Compound  Symmetry  System  Functional  Result
Bi3SbTe6  #8  2D slab, 1 layer  PBE+D3(BJ)  mean nearest-neighbor separation 3.056 Å; distance between the outermost atomic planes 7.562 Å; lattice constant a 4.317 Å; cell length b 7.493 Å
AuZnGe2  #31  (0 1 0)-oriented surface, 13.0 Å film  DFT (PBE)  mean nearest-neighbor separation 2.645 Å; slab thickness between the outermost nuclei 11.58 Å; minimum nearest-neighbour distance 2.592 Å